First-principles data

r2SCAN+rVV10 gives C9H8N2S (space group P4_3, No. 78) a me* in the ab plane of 21 m_e and an electron effective mass me* along the c direction of 3.1 m_e.

r2SCAN+rVV10 predicts that As2Se2S (space group P-1) has a mh* (∥ a) of 0.45 m_e, a hole effective mass at 16° from the b axis of 1.4 m_e and a hole eff. mass (12° from ab-plane normal) of 9.7 m_e.

r²SCAN gives Rh4PtIn5 (space group P4/mmm, No. 123) a number of electrons in occupied 4d states per Rh atom of 8.5, a Rh 4d-band center vs. EF (occupied states) of -2.50 eV, a number of electrons in occupied 5d states per Pt atom of 9.1, a Pt 5d-band center vs. EF (occupied states) of -3.50 eV, a number of electrons in occupied 5s states per In atom of 0.9 and an In 5s-band center vs. EF (occupied states) of -7.07 eV.

HSE06 gives CsLiCdP2O7 (space group Pmc2_1, No. 26) a computed E_gap of 5.6 eV.

r²SCAN predicts that Sc2Co3Al (space group P63/mmc) has an unscreened intraband plasma energy of 2.91 eV, a lowest bare plasma energy over all polarisations of 2.49 eV, a lowest volume plasmon energy Ep of 14.83 eV, a −ε′/ε″ (633 nm) of 0.15, an αs (opaque sample) of 38 % and a luminous transmittance T_lum for a 10 nm thin film of 21 %.

r2SCAN+rVV10 gives LaAu2Bi (space group P6_3/mmc, No. 194) an average net Bader charge per La atom of 1.66 e, an average net Bader charge per Au atom of -0.81 e and an average net Bader charge per Bi atom of -0.05 e.

r2SCAN+rVV10 shifted to the HSE06 gap gives NaLi2TlBr6 (space group R3, No. 146) a n∞ of 2.02, an electronic contribution to the dielectric constant of 4.10, a refractive index at 589 nm of 2.18, a long-wavelength birefringence of 0.017, a birefringence (λ = 589 nm) of 0.020 and a direct optical absorption onset E_onset at 1 μm⁻¹ of 2.63 eV.

r2SCAN+SOC gives C3H8ON2 (space group P21212) a SOC-corrected r2SCAN band gap of 5.22 eV.

r²SCAN gives K2Rh2GeO6 (space group C2/m, No. 12) a volume per atom of 13 Å^3/atom.

r2SCAN+rVV10 predicts that C4H6BF4LiO2 (space group P2_12_12_1, No. 19) has a mean Bader atomic volume of lithium of 3.0 Å^3, a mean Bader atomic volume of hydrogen of 6.4 Å^3, a mean Bader atomic volume of boron of 1.0 Å^3, a mean Bader atomic volume of carbon of 7.6 Å^3, a mean Bader atomic volume of oxygen of 16.0 Å^3 and a mean Bader atomic volume of fluorine of 16.2 Å^3.

r2SCAN+rVV10 predicts that MnRhSb6 (space group C2/m, No. 12) has a NN Rh–Sb separation of 2.62 angstrom and a NN Mn–Sb separation of 2.67 angstrom.

r²SCAN predicts that La6CoNiAg2 (space group R-3, No. 148) has a number of electrons in occupied 3d states per Ni atom of 8.8, a Ni 3d-band center vs. EF (occupied states) of -2.55 eV, a number of electrons in occupied 4d states per Ag atom of 9.7 and an Ag 4d-band center vs. EF (occupied states) of -4.96 eV.

r²SCAN gives Ca2Pd (space group I4/mcm, No. 140) an unscreened intraband plasma energy of 3.56 eV, a lowest bare plasma energy over all polarisations of 3.21 eV, a lowest volume plasmon energy Ep of 9.02 eV, a −ε′/ε″ (633 nm) of 1.7, an αs (opaque sample) of 32 % and a luminous transmittance T_lum for a 10 nm thin film of 59 %.

r²SCAN gives LaIrAsO (space group P4/nmm) an unscreened intraband plasma energy of 3.22 eV, a lowest bare plasma energy over all polarisations of 0.70 eV, a lowest volume plasmon energy Ep of 4.18 eV, an interband threshold energy Eib of 0.53 eV, a width of the transparent window on the high-energy side of the plasmon of 0.00 eV and an αs (opaque sample) of 64 %.

r2SCAN+U predicts that FeAuF6 (space group R-3) has a modulus of rigidity of 22.9 GPa, a Young modulus of 52.6 GPa, a Poisson's ratio (μ) of 0.15, a ρ of 5.66 g/cm³, a bulk modulus of 20.8 GPa and an AU of 5.6.

r²SCAN predicts that YGa2Bi (space group P4/mmm, No. 123) has a ρλ product along the least favorable axis of 16.1 ×10⁻¹⁶ Ω m².